Computed values

According to optB86b-vdW, a parallel bilayer of Sb2Te3 in AbCaB AbCaB stacking (sites lettered from the bottom, anions in capitals) (remark: not checked against measurements) has an interlayer shear mode of rigid layers of 10.1 cm⁻¹ and a layer-breathing mode (LBM) frequency for rigid layers of 21.1 cm⁻¹.